Computed values

PBE predicts that a sheet of BiSb3Se6 has a formation energy of -0.29 eV per atom.
PBE predicts that cubic ScN has a formation energy of -1.93 eV per atom. Measurements on it find a formation enthalpy of -285 kJ/mol (298 K).
WC predicts that Ni2AgSn in F-43m has a formation energy of 0.15 eV per atom.
r²SCAN+rVV10 predicts that RbSr3AsSe2 in P4/mmm (remark: doubtful: it includes the strain energy of another functional's geometry) has a formation energy of -1.52 eV per atom.
SevenNet-l3i5 (machine-learned potential) gives SnGe2SiO8 in Pmmm a formation energy of -1.77 eV per atom.
r2SCAN gives K5LiS6 in Amm2 (remark: doubtful: it includes the strain energy of another functional's geometry) a formation energy of -1.06 eV per atom.
MACE-MPA-0 (machine-learned potential) predicts that HfGe3O8 in I4/mmm has a formation energy of -1.79 eV per atom.
WC predicts that HfSnS4 in P3m1 (remark: doubtful: it includes the strain energy of another functional's geometry) has a formation energy of -1.06 eV per atom.
PBEsol predicts that CaLa2ZrO6 in P2_1/c has a formation energy of -3.48 eV per atom.
revTPSS gives Sr2ZrRuO6 in C2/m (remark: doubtful: it includes the strain energy of another functional's geometry) a formation energy of -2.55 eV per atom.
PBEsol gives Co2WMoO8 in P2 (remark: doubtful: it includes the strain energy of another functional's geometry) a formation energy of -1.64 eV per atom.
PBE gives Mg3SeTe2 in C222 a formation energy of -0.89 eV per atom.
PBE gives Ba2ZrSnSe6 in P4/mmm (remark: doubtful: it includes the strain energy of another functional's geometry) a formation energy of -1.17 eV per atom.
PET-OMat-S (machine-learned potential) gives Mg5S3Se2 in R3m a formation energy of -1.34 eV per atom.
PBEsol predicts that NiCr2Se4 in Fd-3m (remark: doubtful: it includes the strain energy of another functional's geometry) has a formation energy of -0.41 eV per atom.
r2SCAN predicts that ZrSiC2 in P63mc has a formation energy of -0.11 eV per atom.
PBEsol gives NiGe in P63/mmc a formation energy of -0.34 eV per atom.
PET-OMat-S (machine-learned potential) gives InGaN2 in P4/mmm a formation energy of 0.21 eV per atom.
revPBE+D3(BJ) predicts that SrMgSeTe in R3m has a formation energy of -1.54 eV per atom.
PET-OMat-S (machine-learned potential) gives WNbS2Se2 in P-6m2 (remark: doubtful: it includes the strain energy of another functional's geometry) a formation energy of -0.75 eV per atom.
r2SCAN gives WMoPt3Al7 in P312 (remark: doubtful: it includes the strain energy of another functional's geometry) a formation energy of -0.42 eV per atom.
PET-MAD-S 1.6 (machine-learned potential) predicts that HfSi5N8 in Pm has a formation energy of -1.26 eV per atom.
PET-OMAD-S (machine-learned potential) gives AgCu5Sn6 in P-3m1 a formation energy of -0.05 eV per atom.
PBE+U predicts that Mn4Al6WO16 in I-4 has a formation energy of -2.81 eV per atom.
PBE gives BaSrHf2O6 in Pmm2 a formation energy of -3.31 eV per atom.
PBE predicts that FePS3 in C2/m (remark: not the ground state; doubtful: it includes the strain energy of another functional's geometry) has a formation energy of -0.22 eV per atom.
LDA predicts that Y2O3 in P2_1/m (remark: doubtful: it includes the strain energy of another functional's geometry) has a formation energy of -3.92 eV per atom. As measured, Y2O3 (cubic, Ia-3) has a formation enthalpy of -1905 kJ/mol (298 K).
revPBE predicts that Zr2NiAuIn in Cmmm has a formation energy of -0.50 eV per atom.
PBE+D3(BJ) gives BiSb3STe5 in R3m a formation energy of -0.17 eV per atom.
PBE predicts that LaPTe3 in P21/m has a formation energy of -0.71 eV per atom.
r2SCAN predicts that Nb3HfO8 in Imm2 has a formation energy of -3.00 eV per atom.
r²SCAN+rVV10 predicts that Pd3TeSe5 in P3m1 (remark: doubtful: it includes the strain energy of another functional's geometry) has a formation energy of -0.32 eV per atom.